Calculated properties

With DFT (PBE), we obtain for Al6N8SiZn in No. 6 (biaxially strained by -1.5% in the (010) plane) a longest Zn bond length in the first coordination shell of 2.077 angstrom and a strain perpendicular to the (010) plane of 1.034 %.
With DFT (PBE), we obtain for Cd2MgO6Zn3 in No. 21 (biaxially strained by -0.5% in the (010) plane) a longest Zn bond length in the first coordination shell of 2.028 angstrom and a strain perpendicular to the (010) plane of 0.770 %.